Computed values

We ran r2SCAN+U on NiO3Ra [P63/mmc] (temperature: 300) and found that its lattice thermal conductivity along the most conductive direction at 300 K (BTE, r2SCAN+U) is 58.12 W/mK, its smallest principal value of the r2SCAN+U lattice thermal conductivity tensor at 300 K is 3.36 W/mK, its lattice thermal conductivity anisotropy κ_max/κ_min at 300 K (r2SCAN+U) is 17.3, its average lattice thermal conductivity of the isotopically pure crystal at 300 K (BTE, r2SCAN+U) is 23.15 W/mK, its mean relative phonon linewidth at 300 K (r2SCAN+U) is 1.3 % and its off-diagonal share of the phonon thermal conductivity at 300 K in an r2SCAN+U BTE calculation is 1 %.